Calculated properties

Q: What does N12 give for Ga2MgSiN4(100) [No. 121] (6.8 Å thick film) (remark: doubtful: it includes the strain energy of another functional's geometry)?
A: The surface energy is 3.26 J/m2.

Task: estimate the DFT (PBEsol) result for neutral In on the Pd site (In_Pd) (14-fold site) in Ca-Pd-In-Sn compound CaPd4In2Sn [No. 166] (supercell of 32 atoms).
Answer: density of states within about 0.4 eV of the Fermi level 0.363 states/eV per atom